Simulation summary

GeCu2O4 in Fddd, +2% biaxial strain in the (110) plane; HSE06; a 5.576 Å; c-axis length 10.11 Å; density 5.574 g/cm3; ⟨dNN⟩ 1.814 Å; distance from copper to the closest atom in its first coordination shell 1.923 Å; maximum distance from Cu to its first-shell neighbors 1.965 Å
Ga4SrBaO8 in P-31m; PBEsol; electron effective mass m* 0.34 mₑ